Calculations on LiCuMgSe2 (P3m1, No. 156) with r2SCAN yield an Eb (hydrogenic donor) of 10.2 meV, an aB* of a hydrogen-like donor of 47.9 Å and a total (electronic + ionic) dielectric constant ε0 for screening of a point charge of 14.7.
Calculations on NaBa4B3N6 (Im-3m, No. 229) with r2SCAN+rVV10 yield a calculated band gap of 2.5 eV.
With r2SCAN, we obtain for BiAuO2 (P21/m, No. 11) a bulk modulus of 62 GPa.
With r2SCAN+rVV10, we obtain for the (120) surface of Li2CdSiTe4 (Pmn21, No. 31) a γ_surf of 0.3 J/m2.
Calculations on Cd15PbGe8Si8P32 (P-4, No. 81) with r2SCANh yield a calculated E_gap with SO coupling of 1.07 eV and a crystal density of 4.36 g/cm^3.
Calculations on the (111) surface of Zr6Al2N (Fm-3m, No. 225) with r2SCAN yield a γ_surf of 1.7 J/m2.
Calculations on the (105) surface of α-ThSi2-type LaSi2 (I41/amd, No. 141) with r2SCAN yield a work function of 3.6 eV.
Calculations on Ti3TaVO11 (P21/m, No. 11) with r2SCAN+rVV10 yield a bulk modulus of 109 GPa.
Calculations on the (10-1) surface of Cs4AsCl3 (P21, No. 4) with r2SCAN+rVV10 yield a γ_surf of 0.2 J/m2.
Calculations on Y5Nb2O12 (C2/m) with r2SCAN yield a modulus of rigidity (G) of 73 GPa and a Young's modulus (Y) of 189 GPa.
Calculations on Y3SiTe6 (C2/m) with HSE06 yield a calculated minimum direct band gap of 1.99 eV and a calculated E_gap with SO coupling of 1.49 eV.
Calculations on the (110) surface of CsCl-type HfRh with r2SCAN yield a γ_surf of 1.6 J/m2.
With HSE06, we obtain for TlGaO2 (P-1, No. 2) a calculated band gap of 1.4 eV.
Calculations on Ni4Al5O (P-4m2) with r2SCAN yield a max. atomic moment of 0.10 Bohr magnetons, a μ0M of 0.01 T, an absolute DOS spin polarization at EF of 9 % and an energy of the lowest non-ferromagnetic order relative to the ferromagnetic state of 8 meV per magnetic atom.
Calculations on In8SeS5Cl6 (Cm, No. 8) with r2SCAN+rVV10 yield a total magnetic moment per atom of 0.0 μB/atom.
Calculations on ordered BaHf0.5Ti0.5O3 (Fm-3m, No. 225) with an optimally tuned hybrid with spin-orbit coupling yield a calculated band gap of 4.4 eV. In the lab, BaHf0.5Ti0.5O3 (alloy, amorphous) shows an optical gap of 4.6 eV (film, direct allowed transition fit, spectroscopic ellipsometry).
Calculations on Ti2MoHg (Fm-3m, No. 225) with r2SCAN+rVV10 yield a heat of formation of -0.1 eV atom⁻¹.
Calculations on the (100) surface of Si2O3Se (Ima2, No. 46) with r2SCAN yield a γ_surf of 1.3 J/m2.
Calculations on CsSc3In2Se6 (P-1, No. 2) with r2SCAN yield a total (electronic + ionic) dielectric constant ε0 for screening of a point charge of 15.5.
With r2SCAN, we obtain for LaPd5Cu2 (I4/mmm) a heat of formation of -0.5 eV atom⁻¹.
Calculations on Sb2Se3 (P21/c, No. 14) with r2SCAN+D4 yield a barrier height for layer gliding of 5.03 meV Å⁻² and an interlayer slip barrier (harder-to-shear interface if there are two) of 5.03 meV Å⁻².
Calculations on the (01-12) surface of eta-Hf3N2 (R-3m, No. 166) with r2SCAN yield a γ_surf of 2.5 J/m2.
Calculations on NaMg2Mo2O8(OH)·H2O (Cm, No. 8) with HSE06 yield a calculated band gap of 5.8 eV.
Calculations on the (121) surface of ZrMnFe (Imma, No. 74) with r2SCAN yield a work function of 3.8 eV.
Calculations on Zr12O4N9 (R-3m) with r2SCAN yield a cell volume per atom of 12 Å³ per atom.
With r2SCAN+rVV10, we obtain for Zn3Ga2Ge3As8 (P-4, No. 81) a bulk modulus of 73 GPa.
With r2SCAN+rVV10, we obtain for Mg3HgSe3S (R3m) a total magnetic moment per atom of 0.0 μB/atom.
With r2SCAN, we obtain for AgZn2AlTe4 (I-42m, No. 121) a bulk modulus of 49 GPa.
Calculations on Zr3O3N2 (P-1, No. 2) with PBEsol yield a modulus of rigidity (G) of 66 GPa and a Young's modulus (Y) of 176 GPa.
Calculations on Mg3SeS2 (Immm) with derived from a search for surface states (r2SCAN+rVV10) (remark: may differ on a face or cut of like energy) yield a semi-local surface gap normalised to the bulk value, Eg,surf/Eg,bulk of 93 %.
Calculations on ScIrMo4O12 (Cmm2, No. 35) with r2SCAN+U (remark: the magnetic order is undecided) yield a total magnetic moment per atom of 0.3 μB/atom.
Calculations on the (0001) surface of Ni3IrS8 (P-3m1, No. 164) (slab: large) with BEEF-vdW, on RPBE's structures yield a H adsorption energy (BEEF-vdW) of -0.08 eV, a S adsorption energy (BEEF-vdW) of 0.45 eV and a ΔE_H* − ΔE_S* from BEEF-vdW of -0.54 eV.